| Formula | System | Method | Remark | Result |
|---|---|---|---|---|
| amorphous WO₃ with 4.1 × 10¹⁴ OH/cm² (model of W native oxide) | reaction O-H* + MoCl5 → O-MoCl4* + HCl at a full inhibitor layer of acetic acid (bound by AcOH + OH* → C2H3O2* + H2O; 3.4 per nm²), less one molecule per cell,, cell footprint 1.46 nm², gas pressure set to 10 Pa | transition-state theory on HSE06-D3(BJ)//r²SCAN+rVV10 | not checked against measurements; a product has no bond to the surface, and might desorb; an unconfirmed saddle; its electronic state is in doubt; may be too low, as electrons probably enter the slab's coarsely sampled conduction band; one patch of a glass that a learned potential made; with estimated vibrations | log10 of the site-normalised net rate (s⁻¹) at 250 °C, parallel reactions not considered -4.9; log10 of the site-normalised net rate (s⁻¹) at 400 °C, parallel reactions not considered -3.9; log10 of the site-normalised net rate (s⁻¹) at 550 °C, parallel reactions not considered -3.3 |
| amorphous HfO₂ surface with an OH density of 6.7 nm⁻² | tris(methylcyclopentadienyl)yttrium adsorbed on a full inhibitor layer of butanethiol (bound by BuSH + OH* → C4H9S* + H2O; 3.3 per nm²), cell footprint 1.19 nm², gas pressure set to 10 Pa | transition-state theory on rev-vdW-DF2//r²SCAN+rVV10 | not checked against measurements; crowded by its periodic images; one patch of a glass that a learned potential made; with estimated vibrations | base-10 logarithm of the equilibrium fractional coverage of the intact adsorbate at 250 °C, without reactions -7.2 |
| pristine TiN(100) | reaction RuCpEt(CO)2 → Ru(C5H5)Et(CO)* + CO* (RuCpEt(CO)2 = dicarbonyl(cyclopentadienyl)(ethyl)ruthenium) at a full inhibitor layer of acetic acid (bound by AcOH → C2H3O2* + ½ H2; 5.6 per nm²), less one molecule per cell,, cell footprint 1.78 nm², gas pressure set to 10 Pa | transition-state theory on rev-vdW-DF2//r²SCAN+rVV10 | not checked against measurements; with estimated vibrations | log10 of the forward rate constant from the adsorbed state (s⁻¹) at 250 °C -5.9 |
| amorphous Si₃N₄, surface groups: 4.3 NH₂/nm² + 4.3 NH/nm² | tetrakis(dimethylamido)hafnium adsorbed on a full inhibitor layer of 1,2-ethanedithiol (bound by ethanedithiol + NH2* → C2H5S2* + NH3; 3.4 per nm²), less one molecule per cell,, cell footprint 1.16 nm², gas pressure set to 10 Pa | transition-state theory on ωB97M-V//r²SCAN+rVV10 | not checked against measurements; one patch of a glass that a learned potential made; the reference layer relaxed to a lower form; the slab has a lower form; with estimated vibrations | base-10 logarithm of the equilibrium fractional coverage of the intact adsorbate at 250 °C, without reactions -6.4 |
| bare (111) face of copper | reaction RuCpEt(CO)2 → Ru(C5H5)(CO)2* + Et* (RuCpEt(CO)2 = dicarbonyl(cyclopentadienyl)(ethyl)ruthenium), cell footprint 0.88 nm², gas pressure set to 10 Pa | transition-state theory on rev-vdW-DF2//r²SCAN+rVV10 | this method missed its lab check on sticking probabilities; a lower path may exist; the saddle may be that of another motion | log10 of the forward rate constant from the adsorbed state (s⁻¹) at 250 °C 3.9; log10(k_rev/s⁻¹) at 250 °C -1.0; log10 of the forward rate per site in s⁻¹ at 250 °C, ignoring the reverse reaction -3.8 |
| Co(0001) with 1 ML of H in fcc hollow sites | reaction Ru(tmm)(CO)3 → Ru(tmm)(CO)2* + CO* (Ru(tmm)(CO)3 = tricarbonyl(trimethylenemethane)ruthenium), A = 0.84 nm² per cell | rev-vdW-DF2//r²SCAN+rVV10 | r2SCAN+rVV10 missed its lab check on barriers; a lower path may exist | activation barrier relative to the adsorbed state 2.18 eV; transition-state energy referenced to the reactants at infinite separation 1.77 eV |
| bare (111) face of platinum | H2O adsorbed on a full inhibitor layer of acetylacetone (enol) (bound by Hacac → C5H7O2* + ½ H2; 2.4 per nm²), cell footprint 1.67 nm², gas pressure set to 10 Pa | transition-state theory on r²SCAN+rVV10 | this method missed its lab check on layers' densities and losses | base-10 logarithm of the equilibrium fractional coverage of the intact adsorbate at 250 °C, without reactions -7.3 |
| Si₀.₅Ge₀.₅(100)-(2×1) with the dangling bond of each dimer atom saturated by one H | reaction Ru(dmbd)(CO)3 → Ru(dmbd)(CO)2* + CO (Ru(dmbd)(CO)3 = tricarbonyl(2,3-dimethylbutadiene)ruthenium), A = 1.22 nm² per cell | r²SCAN+rVV10 | this method missed its lab check on barriers; one random arrangement of the alloy | activation barrier relative to the adsorbed state 1.63 eV; transition-state energy referenced to the reactants at infinite separation 1.06 eV |
| bare (110) face of tungsten | reaction Hf(NMe2)4 → Hf(NMe2)3* + NMe2* (Hf(NMe2)4 = tetrakis(dimethylamido)hafnium) at a full inhibitor layer of aniline (bound by aniline → C6H6N* + ½ H2; 2.7 per nm²), less one molecule per cell,, cell footprint 1.48 nm², gas pressure set to 10 Pa | transition-state theory on optB88-vdW//r²SCAN+rVV10 | not checked against measurements; from a constrained structure, not a true saddle; the product can fall back, so it assumes a further step that takes 1 s; with estimated vibrations | log10 of the site-normalised net rate (s⁻¹) at 150 °C, parallel reactions not considered -18.2; log10 of the site-normalised net rate (s⁻¹) at 250 °C, parallel reactions not considered -18.5; log10 of the site-normalised net rate (s⁻¹) at 350 °C, parallel reactions not considered -18.7 |
| bare Mo(110) versus aminated monoclinic HfO2(001), with 3.8 bridging NH2 and 3.8 bridging OH per nm² | initial uptake of MoF6 with no inhibitor, precursor pressure of 10 Pa | transition-state theory on r²SCAN+rVV10 (no better than guessing on published processes) | this method missed its lab check on sticking probabilities; first steps on ideal surfaces, not a film's selectivity; the limits are for a further step that takes 1 s or no time; the slab has a lower form; this approach missed its lab check on selectivity; uptake on Mo(110) may be too high | lower limit of log10 of the uptake rate on Mo(110) over that on nitrided HfO2 (550 °C) 0.0; upper limit of log10 of the uptake rate on Mo(110) over that on nitrided HfO2 (550 °C) 1.1 |
| Si(100)-(2×1) surface with one OH and one H per dimer and all OH groups aligned on one side of the row | HfCl4 adsorbed on a full inhibitor layer of (dimethylamino)trimethylsilane (bound by SiMe3(NMe2) + H* → SiC3H9* + C2H7N; 3.4 per nm²), less one molecule per cell,, A = 1.18 nm² per cell | transition-state theory on ωB97M-V//r²SCAN+rVV10 | not checked against measurements; with estimated vibrations | Arrhenius activation energy for molecular desorption (250 °C) 1.20 eV; log10 k_des (k_des in s⁻¹) for desorption of the intact molecule at 150 °C 3.9; log10 k_des (k_des in s⁻¹) for desorption of the intact molecule at 250 °C 6.6; log10 k_des (k_des in s⁻¹) for desorption of the intact molecule at 350 °C 8.5 |
| hydroxylated monoclinic ZrO2(-111), with 4.5 bridging OH per nm², carrying the product of O-H* + Ru(cymene)(chd) → O-Ru(cymene)(chd·H)* | reaction Ru(cymene)(chd·H)* + H2 → RuH(cymene)(chd·H)* + H* (with that H on an atom that held the fragment), A = 1.33 nm² per cell | rev-vdW-DF2//r²SCAN+rVV10 | not checked against measurements; a lower path may exist | activation barrier relative to the adsorbed state 0.91 eV; transition-state energy referenced to the reactants at infinite separation 0.83 eV |